{"formula": "orthorhombic HfO4Zr", "sg": "Cmmm, No. 65", "case": "uniaxial strain ∥ [100]: +2%", "xc": "PBEsol", "lowest q = 0 optical phonon frequency ν_opt (minus sign if imaginary) [cm⁻¹]": 109.2, "average ε∞": 4.922, "mean long-wavelength refractive index": 2.219}